Computed values

LiBaPb2MgF9 [I4mm] was studied in HSE06, where its computed band gap equals 6.24 eV.

Within r2SCAN+rVV10, MgCd(BF4)F3 [P-3] is found to have a shear modulus of 18 GPa and a Young's modulus of 46.7 GPa.

Cs2MnTe2 [Ibam] was studied in r²SCAN, where its density equals 4.32 g/cm³, its energy above competing phases equals -37 meV/atom and its cohesive energy equals 2.96 eV/atom.

Within r²SCAN, CaLaFeH5 [Imm2] is found to have a volume of 11.5 Å³ per atom.